r2SCAN ΔSCF on r2SCAN+rVV10 geometries predicts that a surface Ga atom (bonded to 4 O, and to N of the adsorbate; 2.3 Å below the adsorbate-free surface's top heavy atom) beside intact adsorbed NH3 on amorphous InGaZnO4 bearing 6.9 OH groups per square nanometer (coverage 0.86 per nm²) (remark: its lab check passed, but had no case like this; one small patch, and a learned potential made the glass; the surface is metastable, as it has a lower form; its calibration, in a metal, may not carry over) has a core-level Ga 2p3/2 binding energy (from the vacuum level of the adsorbate-free surface, calibrated to one measured line) of 1122.23 eV.